Simulation summary

| Compound | Symmetry | Functional | Refractive index in HSE06 | Birefringence in HSE06 | experimental value |
|---|---|---|---|---|---|
| Cs<sub>2</sub>LiO<sub>4</sub>V | Cmc2<sub>1</sub>, No. 36 | HSE06, on the structure from r2SCAN+rVV10, of the electrons alone, at long wavelengths | 1.709 | 0.017 | - |
| NaO<sub>6</sub>RbTa<sub>2</sub> | R3m, No. 160 | HSE06, on the structure from r2SCAN, of the electrons alone, at long wavelengths | 2.094 | 0.020 | - |
| AgS<sub>2</sub>Sc | Fd-3m, No. 227 | HSE06, on the structure from r2SCAN+rVV10, of the electrons alone, at long wavelengths | 2.695 | 0.000 | - |
| BNaO<sub>7</sub>P<sub>2</sub> | P2/c, No. 13 | HSE06, on the structure from r2SCAN+rVV10, of the electrons alone, at long wavelengths | 1.450 | 0.041 | - |
| O<sub>4</sub>Rb<sub>3</sub>Ta | Pnma, No. 62 | HSE06, on the structure from r2SCAN+rVV10, of the electrons alone, at long wavelengths | 1.593 | 0.002 | - |
| delafossite CuScO2 | R-3m | HSE06, on the structure from r2SCAN, of the electrons alone | 2.157 | 0.176 | - |
| O<sub>6</sub>Ti<sub>2</sub>Zr | I-42d, No. 122 | HSE06, on the structure from r2SCAN, of the electrons alone, at long wavelengths | 2.286 | 0.168 | - |
| CsH<sub>5</sub>HfO<sub>5</sub> | Cm, No. 8 | HSE06, on the structure from r2SCAN, of the electrons alone, at long wavelengths | 1.666 | 0.039 | - |
| F<sub>7</sub>LuZr | P2<sub>1</sub>, No. 4 | HSE06, on the structure from r2SCAN, of the electrons alone, at long wavelengths | 1.475 | 0.012 | - |
| Zn2In(BO3)Br2 | R3 | HSE06, on the structure from r2SCAN, of the electrons alone | 1.761 | 0.028 | - |
| BeN<sub>4</sub>Na<sub>2</sub> | Aea2, No. 41 | HSE06, on the structure from r2SCAN, of the electrons alone, at long wavelengths | 1.753 | 0.246 | - |
| KNO<sub>3</sub> | Pmmn, No. 59 | HSE06, on the structure from r2SCAN, of the electrons alone | 1.509 | 0.211 | KNO3 (Pnma): refractive index = 1.335 (at 589 nm, lower of two listed indices); KNO3 (niter, Pnma): size of the birefringence = 0.172 (single crystal, at 589 nm) |
| LiO<sub>2</sub>Sb | C2/c, No. 15 | HSE06, on the structure from r2SCAN, of the electrons alone, at long wavelengths | 2.122 | 0.300 | - |
| byströmite (MgO<sub>6</sub>Sb<sub>2</sub>) | - | HSE06, on the structure from r2SCAN+rVV10, of the electrons alone, at long wavelengths | 1.916 | 0.084 | refractive index = 1.885 (bystromite, at 589 nm) |
| CKNO<sub>5</sub> | P1, No. 1 | HSE06, on the structure from r2SCAN, of the electrons alone | 1.401 | 0.180 | - |
| GaO<sub>2</sub>Rb | I-42d, No. 122 | HSE06, on the structure from r2SCAN, of the electrons alone, at long wavelengths | 1.711 | 0.025 | - |